First-principles data

* Ba<sub>2</sub>AlSb(010) surface in Amm2, orthorhombic, 10.5 Å film: PBE+D3(BJ) (remark: doubtful: it includes the strain energy of another functional's geometry) specific surface energy 0.76 J/m2
* CdHgSeTe(11-20) surface in P3m1, trigonal, 6.7 Å film: SevenNet-0 (machine-learned potential) specific surface energy 0.10 J/m2